First-principles data

Q: What does transition-state theory with Eckart tunneling on ωB97M-V//ωB97X-D3(BJ) give for the gas-phase silylation Co(acac)2 + SiH4 → Co(SiH3)(acac) + Hacac (Hacac: acetylacetone (enol), acac: acetylacetonate) (remark: not checked against measurements)?
A: The log10(k$_{∞}$/k$_{coll}$) at 100 °C is -25.8, the log10(k$_{∞}$/k$_{coll}$) at 200 °C is -21.0, the log10(k$_{∞}$/k$_{coll}$) at 300 °C is -17.8 and the log10(k$_{∞}$/k$_{coll}$) at 400 °C is -15.6.

Q: What does transition-state theory with Eckart tunneling on ωB97M-V//ωB97X-D3(BJ) give for the gas-phase protolysis Mo(N(CH3)2)4 + CH3OH → Mo(N(CH3)2)3(CH3O) + HN(CH3)2 (remark: this method missed its lab check on rates)?
A: The log10(k$_{∞}$/k$_{coll}$) at 100 °C is -6.8, the log10(k$_{∞}$/k$_{coll}$) at 200 °C is -6.5, the log10(k$_{∞}$/k$_{coll}$) at 300 °C is -6.3 and the log10(k$_{∞}$/k$_{coll}$) at 400 °C is -6.0.

Task: estimate the transition-state theory on optB88-vdW//r2SCAN+rVV10 result for the reaction Hf(NMe2)4 → C8H23HfN4* + H* (by C-H scission; Hf(NMe2)4 = tetrakis(dimethylamido)hafnium) at a full inhibitor layer of CF3COOH (bound by CF3COOH → C2OF3* + O* + ½ H2; 3.4 per nm²) on bare tungsten(110) (1.48 nm² slab cell, gas phase at 10 Pa) (remark: not checked against measurements; from a constrained structure, not a true saddle; with estimated vibrations).
Answer: log10 of the reactive sticking coefficient at 250 °C 0.0

Q: What does transition-state theory on rev-vdW-DF2//r2SCAN+rVV10 give for the reaction MoOCl4 → MoOCl3* + Cl* on bare platinum(111) (1.07 nm² slab cell, gas phase at 10 Pa) (remark: this method missed its lab check on sticking probabilities; an upper limit; its electronic state is in doubt; no saddle was found)?
A: The log10 of the reactive sticking coefficient at 250 °C is 0.0.